DFT results

Task: estimate the r2SCAN result for Al6 As1 Ga2 N6 P1 in #8.
Answer: atomic volume 12.9 Å^3/atom

Task: estimate the HSE06 result for the (010) ordered In0.4Al0.6As surface in #8 (6.2-Å-thick slab).
Answer: mean nearest-neighbour distance 2.482 Å, slab thickness d between the centres of the outermost atoms 4.774 Å and minimum atomic pair distance r_min 2.426 Å

Q: What does r2SCAN give for the Re_Mo defect in Mo1 Ta3 W3 in #160 (1-in-4 replacement)?
A: The a is 4.535 Å, the cell parameter along the c axis is 19.50 Å, the doped-site bond distance d_avg, averaged over the 14 nearest neighbours is 2.961 Å and the ΔV/V (per-atom volumes) is -0.244 %.

Q: What does r2SCAN give for the (11-20) Ag2 Al2 Cu1 surface in #160 (7.1-Å-thick slab)?
A: The mean nearest-neighbour distance is 2.583 Å, the slab thickness d between the centres of the outermost atoms is 5.881 Å and the minimum atomic pair distance r_min is 2.429 Å.

Q: What does HSE12s give for the Co_Pt defect in Ag3 Pt1 in #221 (1-in-8 replacement)?
A: The mean density of states in a window of roughly ±0.4 eV centred on EF is 0.208 states/eV per atom, the spin polarization near EF is -1.61 %, the M_tot per cell is 1.975 μB and the maximum spin magnetic moment on a single atom is 2.064 μB.

Task: estimate the HSE06 result for the neutral V_Hf defect (site 1 of 3) in Hf5 Te8 in #12 (cell size N_atoms = 26).
Answer: mean density of states in a window of roughly ±0.4 eV centred on EF 0.299 states/eV per atom

Q: What does LDA give for Au1 Cu1 Ru4 Sc6 in #139 (remark: doubtful: it includes the strain energy of another functional's geometry)?
A: The formation enthalpy is -0.62 eV per atom.

Q: What does PBEsol give for a (10-11) film of In4 Ir1 Rh2 (thickness ≈ 8 Å, indices referred to the ordered cell)?
A: The E_vac − EF is 4.15 eV.

Q: What does HSE06 give for the (11-20) surface of Mg2B in P-3m1 (6.3 Å film) (remark: doubtful: it includes the strain energy of another functional's geometry)?
A: The surface energy per unit area is 1.22 J/m2.

Task: estimate the HSE06 result for the (001) Cl2 F2 Fr2 Hg1 surface in #139 (8.0-Å-thick slab).
Answer: computed direct band gap 5.055 eV

Task: estimate the HISS result for Cs1 K1 Pt1 Te2 in #44.
Answer: atomic volume 36.0 Å^3/atom

Task: estimate the TASK result for the Ta_Te defect in Na2 O6 Si1 Te1 in #146 (1-in-4 replacement).
Answer: M_tot per cell 0.996 μB and maximum spin magnetic moment on a single atom 0.142 μB

Task: estimate the PBEsol result for Cd1 Cs2 Ge1 O3 S1 in #1.
Answer: atomic volume 22.1 Å^3/atom

Q: What does WC give for the (0001) Ti3 W4 surface in #166 (19.0-Å-thick slab)?
A: The E_vac − EF is 4.13 eV.

Q: What does r²SCAN+D4 give for the (11-20) Ba1 Bi2 O6 surface in #162 (8.4-Å-thick slab)?
A: The ionization potential (IP) is 7.21 eV.

Task: estimate the BEEF-vdW result for the Zn_Mg defect (site 1 of 2) in Au1 Mg3 Pt12 in #123 (1-in-6 replacement).
Answer: mean density of states in a window of roughly ±0.4 eV centred on EF 0.861 states/eV per atom